At the HISS level, Co(i) in monoclinic HfO2 (N↑ − N↓ equivalent to 2 μB at q = +1 and 1 μB at q = 0, higher-lying local minimum at q = 0) shows a mass-weighted displacement ΔQ between the charge states (+1/0) of 4.20 amu^½ Å and a largest displacement of an atom between the charge states (+1/0) of 0.39 Å.